Computed values

One Ne atom in amorphous-phase HfAl2O5 (at one cell's bottleneck, in a ring of 2 Al, 2 Hf and 4 O atoms, centred 1.65 Å from the nearest atom of the undisturbed glass, closest contact Ne to Al 2.15 Å) was studied in r2SCAN+rVV10 (remark: not checked against measurements; a learned potential made the glass), where its ETS − E_gas for permeation (TS: highest point of the easiest path through the glass, gas: free-gas reference state) equals 2.97 eV, its migration energy Em (deepest site to the peak of the lowest-barrier path across the glass) equals 2.46 eV and its ZPE correction to the activation energy of permeation equals 0.05 eV.
Within HSE06 (partly with r2SCAN force constants) + T-matrix and Boltzmann transport, Ca on C's site in 4H-SiC [P63mc] (4H polytype, hexagonal (h) C site, charge +3, 1 unpaired electron, Ca relaxed off the site, no free-carrier scattering, averaged over directions) (remark: the same calculation in r2SCAN missed its lab check on dopants that give free carriers; the defect's scattering is probably a little low; leaves out scattering by the defect's spin or reorientation; may not be converged in the phonon mesh; rough, as it's largely extrapolated to long waves; rough, as its electronic state depends on the k-points) is found to have a κph (T = 300 K, n_def = 1 × 10²¹ cm⁻³) of 38.6 W/m·K.
An ordered monolayer of the alkyne C8H6 (R-C≡CH → RCC* + ½ H2, R = phenyl) on bare (110)-oriented NiAl surface (grafting density 4.33 molecules/nm², 2 per simulation cell) was studied in optB88-vdW on rev-vdW-DF2 geometries (remark: this kind of calculation missed its lab check; such changes were mostly too negative; noisy by about 0.05 eV), where its ΔWF upon coating equals -1.55 eV.
A freestanding 0.62-nm-thick (110)-oriented thin film of cubic Al2Sc [Fd-3m, #227] (5 atomic layers, Al-terminated on both sides, T = 300 K, transport along [1-10]) was studied in RPBE on rescaled r2SCAN geometries (remark: not checked against measurements; functionals differ widely on its moments), where its width-normalised Sharvin conductance GSh/W equals 4.96 G₀/nm, its conductance per unit cross-section in the ballistic limit equals 0.609 ×10¹⁵ S/m², its area-normalized ballistic conductance relative to bulk equals 1.14 and its fraction of bulk conductivity at the same constant scattering time equals 1.10.
antipolar orthorhombic (Pbca) HfO2 with Ti on 12.5% of the cation sites (clamped to the polar phase's (111) plane at -2% biaxial strain, in its own lowest orientation, one quasi-random Hf28Ti4O64 cell) was studied in DFT-PBEsol (remark: not checked against measurements), where its shortest edge length of the pseudo-cubic unit cell equals 4.921 Å, its pseudocubic lattice parameter bpc, with apc ≤ bpc ≤ cpc equals 4.981 Å and its longest pseudocubic lattice parameter equals 5.155 Å.
Si3H8* + Br* → SiH3SiH2SiH2* + HBr* on Si/Ti-terminated C54-type TiSi2(131) (a < b < c setting) was studied in harmonic transition-state theory on RPBE//rev-vdW-DF2 (remark: a bond is so stretched that an adsorbate may be little more than its pieces; the saddle has no imaginary mode on a rigid slab; close to its periodic image, so may depend on the cell's size), where its log10 of the backward rate constant in site⁻¹ s⁻¹ at 300 °C and unit coverages equals 1.5.
the gas-phase oxidative addition Ru(CH3)Cp(CO) + GeH4 → RuH(GeH3)(CH3)Cp(CO) was studied in ωB97X-D3(BJ), where its 298 K reaction entropy at 1 bar equals -163.4 J/(mol K) and its ΔZPE of reaction equals 15.4 kJ/mol.
Within DD-PBE0 on HSE06 geometries, Be on B's site next to C on N's site in BN [F-43m] (charge -1, spin 1/2, about C3v symmetry, nucleus: B with 4 N at 1.55 to 1.57 Å, 3.83 Å from the atom with the most spin, mean of 3 alike) is found to have a ¹¹B isotropic HFCC of 3.31 MHz, a ¹¹B anisotropic hyperfine constant b (A∥ = a + 2b) of 1.00 MHz, a ¹¹B quadrupolar coupling constant CQ of -0.18 MHz and an integrated spin magnetization in the atom's Voronoi volume of 0.005 electrons.
C_O with added H near the a-Al2O3/a-InGaZn4O7 interface (in the amorphous InGaZn4O7, 1.9 Å away from interface 1) was studied in TASK (remark: one site in one model; shallow levels aren't counted; the passivant doesn't stay bonded at the defect; includes a wider rearrangement of the stack), where its preferred charge state for a Fermi level at the valence band top of amorphous InGaZn4O7 equals 7 e and its equilibrium defect charge in the n-type limit, EF = EC of amorphous InGaZn4O7 equals -1 e.
Within r2SCAN ΔSCF, a pair made of a fluorine-on-oxygen substitution and a hafnium monovacancy in zircon-type HfSiO4 (charge -3, atom: Hf with 7 O at 1.96 to 2.33 Å and 1 F at 2.40 Å, 2.4 Å from the defect) (remark: such values missed their lab check, which had only other elements; the frozen core may make Hf's shifts 10 to 20% too large) is found to have a ΔBE(Hf 4f) vs. defect-free bulk of -0.72 eV, an initial-state contribution to the Hf 4f core-level shift relative to the perfect crystal of -0.76 eV and a final-state contribution to the Hf 4f core-level shift relative to the perfect crystal of 0.04 eV.
Al/Nb co-substituted Pca2₁ HfO2 (Al on 6.25% of cation sites, Nb on 6.25% of cation sites) (Hf28Al2Nb2O64 SQS supercell, one configuration, matched to the polar phase's (001) plane at -2% biaxial strain, own lowest-energy orientation) was studied in HSE06 on r2SCAN+rVV10 geometries (remark: not checked against measurements), where its energy relative to the polar orthorhombic Pca2_1 film equals -25.3 meV per formula unit.
Within r2SCAN on HSE06 geometries, a pair made of an aluminum-on-hafnium substitution and a titanium-on-hafnium substitution in orthorhombic HfO2 [Pca21, #29] (charge 0, spin 1/2, about C1 symmetry, nucleus: O with 1 Al at 1.88 Å, 1 Hf at 2.23 Å and 1 Ti at 2.70 Å, with the most spin) (remark: a lower, rearranged state exists; the electron may be partly the host's own; in a test radical the isotropic part was over 25% off the all-electron value) is found to have an a_iso(¹⁷O) of -89.8 MHz and an anisotropic part b of the ¹⁷O hyperfine interaction (A∥ = a_iso + 2b) of -107 MHz.
Within r2SCAN+rVV10, a gain peak (mostly the umbrella of CH3 bonded to Si) in the infrared difference spectrum (after less before, reacting groups only, field normal to the surface, 20 cm-1 line width) of the step O-H* + SiMe3(NMe2) → O-SiMe3* + HNMe2 on trimethylsilylated α-cristobalite SiO2(101) (2.4 OSiMe3/nm², 2.4 OH/nm²) (1.6 nm² surface cell) (remark: not checked against measurements; one of several forms of this termination; the product may have lower forms) is found to have an IR band strength gained per cell, quoted for a single line with the same peak height of 17 km/mol.
the In_3 cluster on W(110) with a 1/2 ML (2×1) O overlayer in threefold hollows (no chemical reaction with the support) was studied in r2SCAN+rVV10 (remark: this method missed its lab check), where its energy of the heaped or upright form relative to the flat-lying form equals 0.87 eV.
Within r2SCAN+rVV10, the reaction SnH2* → SnH* + H* (decomposition of an adsorbed fragment; the group's H moves to a surface Ge atom that is two bonds from its site) bridging the two atoms of one dimer (Ge and Ge) on Ge/Si(001)-2×1 with its top layer made of Ge and nothing else adsorbed (cell area 2.36 nm²) is found to have a saddle-point distance R(H···Ge) of the bond formed in the reaction of 2.03 Å and a TS bond length of the scissile Sn-H bond of 1.88 Å.
An O atom (neighbours Ga at 1.84 Å (which has 4 O), Ga at 1.86 Å (5 O), Zn at 1.92 Å (3 O); 2.78 Å from the defect) at interstitial H (charge -1; as H on metal; nearest metals Zn at 1.6 Å, Zn at 1.7 Å, Ga at 2.5 Å, Zn at 2.5 Å and Ga at 3.0 Å) in amorphous In-Ga-Zn oxide (In:Ga:Zn = 2:1:3) was studied in LAK ΔSCF on r2SCAN geometries (remark: not checked against measurements; a learned potential made the glass; usually not the lowest form at this charge; without the cell's charged background, about 0.2 eV higher per unit of positive charge), where its ΔBE(O 1s) relative to the O mean in the defect-free film equals 0.22 eV.